Computed values

With HSE06 hybrid DFT, we obtain for CeZrS₄ (cerium zirconium sulfide) (space group P4/mmm) (periodic 1/1 multilayer) an optical transition energy (median) of 4.134 eV.
With r2SCAN+D3(BJ), we obtain for an isolated sheet of NiTe (nickel(II) telluride) (bilayer, 180° twist, Te on top of Ni) a unit cell dimension a of 3.774 Å, a mean NN distance of 2.469 Å, a vertical distance between the top and bottom atoms of 10.45 Å and a spacing d between monolayer centers in the bilayer of 6.873 Å.
With DFT-LDA, we obtain for ZrTiMo2Mg2C2 (space group P3m1) (2 + 2 superlattice) (remark: doubtful: it includes the strain energy of another functional's geometry) a heat of formation of -0.28 eV per atom.
Calculations on CuInSeS (space group Pmm2) (1 + 1 superlattice) with PBEsol+D3(BJ) yield a Hill-averaged shear modulus G_H of 23.27 GPa, a Hill-averaged Young's modulus of 63.34 GPa, a highest Gamma-point phonon wavenumber of the calculated cell of 293.7 cm-1, a ν_H of 0.361, an aggregate compressional wave velocity V_P of 4.398 km/s and a speed of sound (shear waves, polycrystal) of 2.051 km/s.
Calculations on intermetallic Ti₂Zn₃Rh₃ (space group R3̄m) (periodic 1/1 multilayer) with r2SCAN+rVV10 yield an average DOS within approximately ±0.4 eV of the Fermi level of 0.828 states/eV per atom.
Calculations on intermetallic ZrNbGa (space group P4/nmm) with DFT (PBEsol) yield a reflectance R at λ = 589 nm of 49.45 %, a refractive index at 589 nm of 3.347, an extinction coefficient at 589 nm of 2.755, a refractive index at 193 nm of 1.788 and an extinction coefficient at 193 nm of 1.931.
Calculations on Ti4Zn2ON (space group Amm2) (1 + 1 superlattice) with r2SCAN meta-GGA yield a heat of formation of -1.34 eV per atom.
With DFT (PBEsol), we obtain for ordered Zr₀.₅Ti₀.₅Ir₂Cu (space group P4/mmm) (periodic 2/2 multilayer) a heat of formation of -0.53 eV per atom.
Calculations on Ti2Co3Ir3 (space group R-3m) (2 + 2 superlattice) with DFT (PBEsol) yield a magnetization M of 0.21 Bohr magnetons per atom.
With DFT (PBEsol), we obtain for Fe4MnCoPt4Ni2 (space group P4mm) (2 + 2 superlattice) a magnetization M of 1.60 Bohr magnetons per atom.
With r2SCAN meta-GGA, we obtain for PbSeS (space group P4/mbm) (periodic 1/1 multilayer) an atomic volume of 25.6 Å3/atom.
With MS-PBEl, we obtain for LiBSe₂ (space group I4̄2d) (remark: doubtful: it includes the strain energy of another functional's geometry) a heat of formation of -0.59 eV per atom.